With r2SCAN meta-GGA, we obtain for ErCuGe (P63mc) a theoretical density of 9.24 g/cm^3, a decomposition energy ΔE_d (compound minus competing phases) of -59 meV per atom and a N(E_F) of 0.12 per eV per atom.
With r2SCAN meta-GGA, we obtain for TaNiIr2 (Ama2) a theoretical density of 18.45 g/cm^3, a decomposition energy ΔE_d (compound minus competing phases) of 31 meV per atom, an atomisation energy per atom of 7.30 eV per atom and a N(E_F) of 0.64 per eV per atom.
Calculations on half-Heusler YNiSb with r2SCAN+rVV10 yield a theoretical density of 7.13 g/cm^3, a decomposition energy ΔE_d (compound minus competing phases) of -60 meV per atom and an atomisation energy per atom of 5.01 eV per atom.
Calculations on CdCrF6 (R-3) with DFT (PBE) yield a theoretical density of 3.89 g/cm^3, a decomposition energy ΔE_d (compound minus competing phases) of -42 meV per atom and an atomisation energy per atom of 3.85 eV per atom.
With DFT (PBE), we obtain for ScRhB4 (Cmmm) a theoretical density of 5.56 g/cm^3, a decomposition energy ΔE_d (compound minus competing phases) of 10 meV per atom, an atomisation energy per atom of 6.41 eV per atom and a N(E_F) of 0.20 per eV per atom.
With r2SCAN meta-GGA, we obtain for CeIr5Ge2 (Immm) a theoretical density of 15.57 g/cm^3, a decomposition energy ΔE_d (compound minus competing phases) of 59 meV per atom, an atomisation energy per atom of 6.40 eV per atom and a N(E_F) of 0.66 per eV per atom.
Calculations on CsNaO (R-3m) with r2SCAN+rVV10 yield a theoretical density of 4.24 g/cm^3 and an atomisation energy per atom of 2.86 eV per atom.
Calculations on ErAuIn (P-62m) with r2SCAN meta-GGA yield a theoretical density of 11.96 g/cm^3, a decomposition energy ΔE_d (compound minus competing phases) of -58 meV per atom and a N(E_F) of 0.27 per eV per atom.
With vdW-DF-cx, we obtain for LuBi2O4Br (P4/mmm) a theoretical density of 9.11 g/cm^3 and a decomposition energy ΔE_d (compound minus competing phases) of -47 meV per atom.
With r2SCAN+U, we obtain for Li3NiMn2F12 (I41md) a theoretical density of 3.61 g/cm^3.
Calculations on Ba2MgH6 (P-3m1) with r2SCAN meta-GGA yield a theoretical density of 3.99 g/cm^3, a decomposition energy ΔE_d (compound minus competing phases) of -23 meV per atom and an atomisation energy per atom of 2.77 eV per atom.
With DFT (PBE), we obtain for SrCuSn2 (Cmcm) a theoretical density of 6.17 g/cm^3, a decomposition energy ΔE_d (compound minus competing phases) of -10 meV per atom, an atomisation energy per atom of 3.29 eV per atom and a N(E_F) of 0.39 per eV per atom.